With r2SCAN+rVV10, we obtain for K2CaCdAs2 [P-4m2] a distance between the nearest calcium and arsenic atoms of 2.86 Å, a distance between the nearest cadmium and arsenic atoms of 2.86 Å and a distance between the nearest potassium and arsenic atoms of 3.39 Å. Calculations on Fe₃MgC [R3̄m, #166] with r2SCAN meta-GGA yield a distance between the nearest iron and carbon atoms of 1.95 Å and a distance between the nearest magnesium and iron atoms of 2.70 Å. Calculations on SrPt2GaSi [P4/nmm] with r2SCAN meta-GGA yield a distance between the nearest platinum and silicon atoms of 2.44 Å, a distance between the nearest platinum and gallium atoms of 2.55 Å and a distance between the nearest strontium and gallium atoms of 3.29 Å. With r2SCAN meta-GGA, we obtain for KPdS₂O₈ [C2/m, #12] a distance between the nearest sulfur and oxygen atoms of 1.45 Å, a distance between the nearest palladium and oxygen atoms of 2.04 Å and a distance between the nearest potassium and oxygen atoms of 2.80 Å. With r2SCAN meta-GGA, we obtain for Sn₄Ni₁₅V [P4/mmm, #123] a nearest-neighbour Ni–Ni distance of 2.45 Å, a distance between the nearest vanadium and nickel atoms of 2.45 Å and a distance between the nearest nickel and tin atoms of 2.59 Å. With r2SCAN meta-GGA, we obtain for InCu₅Th [Pnma, #62] a nearest-neighbour Cu–Cu distance of 2.49 Å, a distance between the nearest copper and indium atoms of 2.68 Å and a distance between the nearest thorium and copper atoms of 2.90 Å. Calculations on K4NaPa3Se8 [R-3m] with r2SCAN+rVV10 yield a distance between the nearest protactinium and selenium atoms of 2.88 Å, a distance between the nearest sodium and selenium atoms of 3.00 Å and a distance between the nearest potassium and selenium atoms of 3.22 Å. With r2SCAN meta-GGA, we obtain for Hf₆ON₂ [P3̄1m, #162] a distance between the nearest hafnium and nitrogen atoms of 2.24 Å and a distance between the nearest hafnium and oxygen atoms of 2.28 Å. Calculations on HgK₂Rb₂Sb₂ [R3̄m, #166] with r2SCAN+rVV10 yield a distance between the nearest mercury and antimony atoms of 2.66 Å, a distance between the nearest potassium and antimony atoms of 3.47 Å and a distance between the nearest rubidium and antimony atoms of 3.74 Å. With r2SCAN meta-GGA, we obtain for NpAc₃K₃O₈ [R3̄m, #166] a distance between the nearest neptunium and oxygen atoms of 2.27 Å, a distance between the nearest actinium and oxygen atoms of 2.51 Å and a distance between the nearest potassium and oxygen atoms of 2.89 Å. Calculations on SnAuMg₂ [P4/mmm, #123] with r2SCAN meta-GGA yield a distance between the nearest magnesium and gold atoms of 2.81 Å and a distance between the nearest magnesium and tin atoms of 3.23 Å. With r2SCAN meta-GGA, we obtain for Fe₃TiSi₂ [P3̄m1, #164] a distance between the nearest iron and silicon atoms of 2.35 Å and a distance between the nearest titanium and iron atoms of 2.42 Å.